Computed values

Crystal & Symmetry & System & Method & Volume [A^3/atom] \\
\hline
K5Mn2FeO6 & I-42d, no. 122 & - & PBE+U & 19 \\
Bi2SbFe3O9 & C2/m & - & PBE+U & 13 \\
Ga3AsSb2 & Imm2, no. 44 & - & revPBE+D3(BJ) & 26 \\
2H-SiGe & - & - & GGA-PBEsol & 21 \\
CuSb2GaSe5 & P3m1, no. 156 & - & PBE+D3(BJ) & 22 \\
CdHgZnTe3 & P3m1, no. 156 & - & GGA-PBE & 34 \\
Pb3Zr2O7 & I4/mmm, no. 139 & pressure: 6 GPa & MACE-MPA-0 (machine-learned potential) & 15 \\
W3Ge2Si4 & Cm, no. 8 & pressure: 8 GPa & LDA & 13 \\
TiSiC2 & P3m1 & -1% biaxial strain in the (0001) plane & LDA & 11 \\
MnFe2Ni9 & P4/mmm, no. 123 & +0.8% biaxial strain parallel to (001) & PET-OMat-S (machine-learned potential) & 11 \\
Sc2FeO3S & P-6m2, no. 187 & alternating spin-up and spin-down (0001) planes & GGA-PBEsol & 14 \\
Ba2TiPbO6 & P4/mmm, no. 123 & - & PET-OMat-S (machine-learned potential) & 15 \\